{"formula": "matlockite-type SrFBr", "xc": "DFT-PBEsol", "remark": "without LO-TO splitting", "highest zone-center phonon frequency [cm-1]": 288}